DFT results

compound  system  theory  remark  length of the shortest silicon–hydrogen bond [Å]  longest Si–H bond [Å]  Si–O bond length to the surface [Å]  height along the surface normal, measured from the adsorbate-free slab's topmost heavy atom [Å]
pristine monoclinic HfO$_2$(-111)  Si atom (in SiH3; bonded to 3 H, and to O of the surface) of reacted SiH3Cl (split into SiH3 (on O) and Cl (on Hf)), areal coverage of 0.76 per square nanometer  r²SCAN+rVV10  other products may be lower  1.48  1.49  1.64  1.5